r2SCAN predicts that orthorhombic SrLaPt2 (#38) has an average interband ε₂ between 800 and 2500 nm of 13.

r2SCAN gives VNi4Pt (F-43m) a magnetization M of 0.2 μB/atom.